With DFT (PBEsol), we obtain for ordered Ga0.5Al0.5P in #156 an E_f of -0.48 eV per atom.
With PBE+D3(BJ), we obtain for ordered Hf0.5Zr0.5S2 in #12 a calculated largest Eg near the Fermi energy of 0.727 eV and a calculated highest occupied to lowest unoccupied eigenvalue gap of 0.727 eV.
In experiments on the (110) surface of As1 Ga1 (F-43m), the ionisation energy is 5.47 eV (single crystal, (110) face, cleaved surface, photoelectric yield spectra). With MS2, we obtain for a (110)-oriented As1 Ga1 surface (4.0 Å thick film) an IP of 5.38 eV.
Calculations on the (100) surface of Ni2MnGa in I4/mmm (5.6 Å film) with DFT (PBEsol) yield a mean nearest-neighbor separation of 2.440 Å, an extent of the slab's atomic coordinates along the surface normal of 3.951 Å and a smallest interatomic separation of 2.361 Å.